Computed values

| crystal | symmetry | method | result |
|---|---|---|---|
| triclinic VPS4 | P-1 | r2SCAN+rVV10 | vertical distance between the top and bottom atoms of a layer 4.70 Å; bulk interlayer spacing 6.50 Å; shortest interlayer contact distance d_min 3.51 Å |
| orthorhombic Sr3ZnAl | Cmcm | r2SCAN+rVV10 | vertical distance between the top and bottom atoms of a layer 7.58 Å; bulk interlayer spacing 10.99 Å; shortest interlayer contact distance d_min 4.40 Å |
| triclinic FeSb2F12 | P-1 | r2SCAN+U+rVV10 | vertical distance between the top and bottom atoms of a layer 7.34 Å; bulk interlayer spacing 8.12 Å; shortest interlayer contact distance d_min 2.81 Å |
| trigonal AgTaNbS4 | P3m1 | r2SCAN+rVV10 | vertical distance between the top and bottom atoms of a layer 10.37 Å; relaxation strain of the exfoliated layer 0.0 %; bulk interlayer spacing 13.40 Å; shortest interlayer contact distance d_min 3.60 Å |
| rhombohedral Mg3CdBr8 | R-3m | r2SCAN+rVV10 | vertical distance between the top and bottom atoms of a layer 3.05 Å; relaxation strain of the exfoliated layer 0.0 %; bulk interlayer spacing 6.29 Å; shortest interlayer contact distance d_min 3.90 Å |
| BSeF | R3m | r2SCAN+rVV10 | vertical distance between the top and bottom atoms of a layer 2.25 Å; relaxation strain of the exfoliated layer 0.3 %; bulk interlayer spacing 5.12 Å; shortest interlayer contact distance d_min 3.43 Å |
| HfNbSe4 | C2/m | r2SCAN+rVV10 | vertical distance between the top and bottom atoms of a layer 3.22 Å; relaxation strain of the exfoliated layer 0.0 %; bulk interlayer spacing 6.22 Å; shortest interlayer contact distance d_min 3.64 Å |
| triclinic CdAlCl4 | P-1 | r2SCAN+rVV10 | vertical distance between the top and bottom atoms of a layer 5.93 Å; bulk interlayer spacing 9.01 Å; shortest interlayer contact distance d_min 3.70 Å |
| RbTaOBr4 | C2 | r2SCAN+rVV10 | vertical distance between the top and bottom atoms of a layer 3.63 Å; bulk interlayer spacing 6.28 Å; shortest interlayer contact distance d_min 3.71 Å |
| monoclinic As2P | C2/m | r2SCAN+rVV10 | vertical distance between the top and bottom atoms of a layer 3.05 Å; bulk interlayer spacing 6.00 Å; shortest interlayer contact distance d_min 3.50 Å |
| BiIrS2 | P3m1 | r2SCAN+rVV10 | vertical distance between the top and bottom atoms of a layer 4.99 Å; relaxation strain of the exfoliated layer 0.0 %; bulk interlayer spacing 7.87 Å; shortest interlayer contact distance d_min 3.48 Å |
| rhombohedral CaPu3Br8 | R-3m | r2SCAN+rVV10 | vertical distance between the top and bottom atoms of a layer 3.36 Å; relaxation strain of the exfoliated layer -1.1 %; bulk interlayer spacing 6.16 Å; shortest interlayer contact distance d_min 3.83 Å |
| TaBS | P-3m1 | r2SCAN+rVV10 | vertical distance between the top and bottom atoms of a layer 6.39 Å; relaxation strain of the exfoliated layer 0.0 %; bulk interlayer spacing 9.50 Å; shortest interlayer contact distance d_min 3.62 Å |
| rhombohedral In3S4 | R-3m | r2SCAN+rVV10 | vertical distance between the top and bottom atoms of a layer 9.22 Å; relaxation strain of the exfoliated layer -0.1 %; bulk interlayer spacing 12.17 Å; shortest interlayer contact distance d_min 3.71 Å |
| rhombohedral Ba2Ni2Ge | R-3m | r2SCAN+rVV10 | vertical distance between the top and bottom atoms of a layer 5.11 Å; relaxation strain of the exfoliated layer 0.5 %; bulk interlayer spacing 9.20 Å; shortest interlayer contact distance d_min 3.99 Å |
| SiAs2 | C2/m | r2SCAN+rVV10 | vertical distance between the top and bottom atoms of a layer 3.32 Å; bulk interlayer spacing 5.64 Å; shortest interlayer contact distance d_min 3.47 Å |